{"compound": "HfTaNb2N4", "space_group": "P-6m2", "method": "PBEsol", "bulk modulus [GPa]": 329}
{"compound": "zinc-blende CdS", "space_group": "No. 216", "method": "PBEsol", "bulk modulus [GPa]": 62, "experiment": "CdS (wurtzite, P63mc): bulk modulus = 62.7 GPa"}